Calculated properties

Calculations on O segregated at the Σ5 (310)[001] symmetric tilt grain boundary in fcc Ir (lowest-energy interstitial site, one solute atom per 0.94 nm²) with DFT (r2SCAN) (remark: this method missed its lab check) yield an energy change on moving the solute from a substitutional site in bulk Ir to the segregation site of -1.35 eV.